- cubic ruthenium metal (Fm-3m), Be on Ru's site at the coherent twin boundary on (111): r²SCAN (remark: not checked against measurements; the reference site may not be converged) segregation energy at the site closest to the fault plane (negative = bound) -0.061 eV, segregation energy at the lowest-energy site near the fault (negative = bound) -0.075 eV
- SiC (F-43m), B on C's site at the intrinsic stacking fault on (111), charge -1: PBEsol on rescaled r²SCAN geometries (VASP) (remark: not checked against measurements; uncertain by about 0.01 eV from the potential step across the fault) dopant segregation energy at the site closest to the fault plane, taken from the side of the polar fault with the lower dopant energy, negative values meaning segregation is favored 0.057 eV, dopant segregation energy at the most favorable site near the fault, taken from the side of the polar fault with the lower dopant energy, negative values meaning segregation is favored -0.036 eV